Simulation summary

| Formula | Space group | Functional | Remark | Formation enthalpy [eV atom⁻¹] |
|---|---|---|---|---|
| scandium yttrium selenide ScYSe₃ | P2₁/m, #11 | DFT-LDA | doubtful: it includes the strain energy of another functional's geometry | -1.8 |
| strontium copper oxide SrCu₃O₄ | Pm3̄n, #223 | BEEF-vdW | doubtful: it includes the strain energy of another functional's geometry | -1.2 |